Calculated properties

Formula, Space group, Theory, Result
LiMgHg intermetallic, P63/mmc, r²SCAN, "width of the energy window where the principal components of Re ε differ in sign 0.00 eV; C*ab 4; CIELAB L* 93; colour coordinate a* -1; b* color value (+ yellow, − blue) 3; smallest principal plasma frequency ħω_p 6.87 eV"
zirconium indium lead carbide Zr3In2Pb3C2, R-3m, r²SCAN, "width of the energy window where the principal components of Re ε differ in sign 0.00 eV; C*ab 2; CIELAB L* 85; colour coordinate a* -2; b* color value (+ yellow, − blue) 0.00; smallest principal plasma frequency ħω_p 2.60 eV"
CHf3Te, Cmcm, r²SCAN, "width of the energy window where the principal components of Re ε differ in sign 0.00 eV; C*ab 8; CIELAB L* 75; colour coordinate a* -1; b* color value (+ yellow, − blue) 8; smallest principal plasma frequency ħω_p 2.10 eV"
hafnium zirconium antimonide HfZr2Sb3, Cmcm, r²SCAN, "width of the energy window where the principal components of Re ε differ in sign 0.00 eV; C*ab 3; CIELAB L* 75; colour coordinate a* -1; b* color value (+ yellow, − blue) 3; smallest principal plasma frequency ħω_p 1.91 eV"
YAu9 intermetallic, P4/m, r²SCAN, "width of the energy window where the principal components of Re ε differ in sign 0.00 eV; C*ab 9; CIELAB L* 82; colour coordinate a* 3; b* color value (+ yellow, − blue) 9; smallest principal plasma frequency ħω_p 5.23 eV"
zirconium tantalum carbide ZrTa5C3, P31m, r²SCAN, "width of the energy window where the principal components of Re ε differ in sign 0.00 eV; C*ab 4; CIELAB L* 75; colour coordinate a* -1; b* color value (+ yellow, − blue) 3; smallest principal plasma frequency ħω_p 3.03 eV"
Cl4HfOZr3, R3m, r²SCAN+rVV10, "width of the energy window where the principal components of Re ε differ in sign 0.00 eV; C*ab 3; CIELAB L* 65; colour coordinate a* 2; b* color value (+ yellow, − blue) -1; planar-surface αs 66 %"
niobium triselenide, P21/m, r²SCAN+rVV10, "width of the energy window where the principal components of Re ε differ in sign 0.76 eV; C*ab 9; CIELAB L* 65; colour coordinate a* 9; b* color value (+ yellow, − blue) -1; smallest principal plasma frequency ħω_p 1.57 eV"
Ca3Pt intermetallic, Cmcm, r²SCAN, "width of the energy window where the principal components of Re ε differ in sign 0.00 eV; C*ab 13; CIELAB L* 83; colour coordinate a* -2; b* color value (+ yellow, − blue) 13; smallest principal plasma frequency ħω_p 2.14 eV"
Lu2Au, Pnma, r²SCAN, "width of the energy window where the principal components of Re ε differ in sign 0.00 eV; C*ab 5; CIELAB L* 77; colour coordinate a* -2; b* color value (+ yellow, − blue) 5; smallest principal plasma frequency ħω_p 1.81 eV"
thallium thorium telluride TlTh2Te6, Immm, r²SCAN+rVV10, "width of the energy window where the principal components of Re ε differ in sign 1.10 eV; C*ab 5; CIELAB L* 64; colour coordinate a* 2; b* color value (+ yellow, − blue) -5; smallest principal plasma frequency ħω_p 0.23 eV"
Li2PdSn2 intermetallic, I41/amd, r²SCAN, "width of the energy window where the principal components of Re ε differ in sign 0.00 eV; C*ab 22; CIELAB L* 74; colour coordinate a* 16; b* color value (+ yellow, − blue) 15; smallest principal plasma frequency ħω_p 5.14 eV"
barium thorium telluride BaThTe4, Cmcm, r²SCAN+rVV10, "width of the energy window where the principal components of Re ε differ in sign 1.47 eV; C*ab 1; CIELAB L* 64; colour coordinate a* 1; b* color value (+ yellow, − blue) 0.00; smallest principal plasma frequency ħω_p 0.24 eV"
YCd3 intermetallic, Pm-3m, r²SCAN, "width of the energy window where the principal components of Re ε differ in sign 0.00 eV; C*ab 6; CIELAB L* 80; colour coordinate a* 2; b* color value (+ yellow, − blue) 6; smallest principal plasma frequency ħω_p 6.14 eV"
Zr3Sb, Pm-3n, r²SCAN+rVV10, "width of the energy window where the principal components of Re ε differ in sign 0.00 eV; C*ab 12; CIELAB L* 81; colour coordinate a* -3; b* color value (+ yellow, − blue) 12; smallest principal plasma frequency ħω_p 4.16 eV"
zirconium ruthenium silicide ZrRuSi, P-62m, r²SCAN, "width of the energy window where the principal components of Re ε differ in sign 0.64 eV; C*ab 1; CIELAB L* 78; colour coordinate a* 0.00; b* color value (+ yellow, − blue) 1; smallest principal plasma frequency ħω_p 2.13 eV"
BCY, Cmcm, r²SCAN, "width of the energy window where the principal components of Re ε differ in sign 0.00 eV; C*ab 11; CIELAB L* 73; colour coordinate a* -5; b* color value (+ yellow, − blue) 10; smallest principal plasma frequency ħω_p 3.33 eV"
CaTl3, Pm-3m, r²SCAN, "width of the energy window where the principal components of Re ε differ in sign 0.00 eV; C*ab 3; CIELAB L* 94; colour coordinate a* 0.00; b* color value (+ yellow, − blue) 3; smallest principal plasma frequency ħω_p 7.33 eV"
MgBe13, Fm-3c, r²SCAN, "width of the energy window where the principal components of Re ε differ in sign 0.00 eV; C*ab 5; CIELAB L* 83; colour coordinate a* -5; b* color value (+ yellow, − blue) 1; smallest principal plasma frequency ħω_p 3.64 eV"
SrPt2Al2 intermetallic, I4/mmm, r²SCAN, "width of the energy window where the principal components of Re ε differ in sign 0.00 eV; C*ab 13; CIELAB L* 88; colour coordinate a* -3; b* color value (+ yellow, − blue) 12; smallest principal plasma frequency ħω_p 4.24 eV"
zirconium lead carbide Zr2PbC, P63/mmc, r²SCAN+rVV10, "width of the energy window where the principal components of Re ε differ in sign 0.00 eV; C*ab 4; CIELAB L* 77; colour coordinate a* -3; b* color value (+ yellow, − blue) 2; smallest principal plasma frequency ħω_p 3.07 eV"
nickeline (nickel arsenide), P63/mmc, r²SCAN, "width of the energy window where the principal components of Re ε differ in sign 0.00 eV; C*ab 18; CIELAB L* 83; colour coordinate a* -2; b* color value (+ yellow, − blue) 18; smallest principal plasma frequency ħω_p 6.53 eV"
yttrium aluminum germanide Y2AlGe2, P4/mbm, r²SCAN, width of the energy window where the principal components of Re ε differ in sign 0.00 eV; CIELAB L* 79; smallest principal plasma frequency ħω_p 3.03 eV; Q_LSP (−ε′/ε″) at 633 nm 0.00
strontium antimonide Sr2Sb, I4/mmm, r²SCAN, "width of the energy window where the principal components of Re ε differ in sign 0.15 eV; C*ab 13; CIELAB L* 62; colour coordinate a* -1; b* color value (+ yellow, − blue) -13; planar-surface αs 70 %"
zirconium titanium nitride ZrTiN2, R-3m, r²SCAN, "width of the energy window where the principal components of Re ε differ in sign 0.00 eV; C*ab 32; CIELAB L* 91; colour coordinate a* -4; b* color value (+ yellow, − blue) 32; smallest principal plasma frequency ħω_p 7.39 eV"
rhenium technetium phosphide ReTcP, Pnma, r²SCAN, "width of the energy window where the principal components of Re ε differ in sign 0.00 eV; C*ab 5; CIELAB L* 78; colour coordinate a* 5; b* color value (+ yellow, − blue) -2; smallest principal plasma frequency ħω_p 3.62 eV"
zirconium diantimonide, Pnma, r²SCAN+rVV10, "width of the energy window where the principal components of Re ε differ in sign 0.00 eV; C*ab 3; CIELAB L* 77; colour coordinate a* -1; b* color value (+ yellow, − blue) -2; smallest principal plasma frequency ħω_p 1.43 eV"
MgAg6Sn intermetallic, P-6m2, r²SCAN, "width of the energy window where the principal components of Re ε differ in sign 0.00 eV; C*ab 12; CIELAB L* 92; colour coordinate a* -6; b* color value (+ yellow, − blue) 10; smallest principal plasma frequency ħω_p 6.62 eV"
α-gold monoselenide, -, r²SCAN+rVV10, "width of the energy window where the principal components of Re ε differ in sign 0.11 eV; C*ab 3; CIELAB L* 69; colour coordinate a* 1; b* color value (+ yellow, − blue) 3; smallest principal plasma frequency ħω_p 0.19 eV"
Ca2Bi5Sb, P4/mmm, r²SCAN, "width of the energy window where the principal components of Re ε differ in sign 0.00 eV; C*ab 3; CIELAB L* 89; colour coordinate a* 2; b* color value (+ yellow, − blue) 2; smallest principal plasma frequency ħω_p 6.61 eV"
BaNi2Sb2, I4/mmm, r²SCAN, "width of the energy window where the principal components of Re ε differ in sign 0.00 eV; C*ab 12; CIELAB L* 68; colour coordinate a* 5; b* color value (+ yellow, − blue) 11; smallest principal plasma frequency ħω_p 3.88 eV"
MoSe2S2, R-3, r²SCAN, "width of the energy window where the principal components of Re ε differ in sign 0.06 eV; C*ab 10; CIELAB L* 49; colour coordinate a* 10; b* color value (+ yellow, − blue) -1; smallest principal plasma frequency ħω_p 0.17 eV"